Simulation summary

PBE run on Sc1 Si1 Zn1 (P-6m2) finished: density of states within about 0.4 eV of the Fermi energy = 0.419 states/eV per atom
LDA (VWN) run on NbCrN (P4/nmm), Bi substituting for Nb, 25% Bi finished: density of states within about 0.4 eV of the Fermi energy = 0.521 states/eV per atom
PBEsol run on Nb3 S4 (P6_3/m), Cl-on-S substitution (Cl_S) (6-fold site), 1 in every 16 substituted (remark: doubtful) finished: density of states within about 0.4 eV of the Fermi energy = 0.335 states/eV per atom
PW91 run on Pd2 S3 Te1 (P2_1) finished: density of states within about 0.4 eV of the Fermi energy = 0.594 states/eV per atom